At the r2SCAN ΔSCF on r2SCAN+rVV10 geometries level, a surface Ni atom (bonded to 4 Si, and to Cl of the adsorbate; 0.2 Å above the adsorbate-free surface's top heavy atom; one of 2 alike) beside intact adsorbed GeCl4 on clean (010)-oriented NiSi surface (Pnma convention, b shorter than a and c) (θ = 0.89 nm⁻²) (remark: its lab check passed, but had no case like this; the thin slab distorts; the surface is metastable, as it has a lower form; partly dissociated, with a bond stretched by over 18%; at best metastable, as a reacted form is lower) shows a Ni 2p3/2 BE shift from the substrate signal of -0.86 eV, an initial-state contribution to the substrate-referenced nickel 2p3/2 binding-energy shift of -0.79 eV and a Ni 2p3/2 final-state shift vs. the substrate line of -0.07 eV.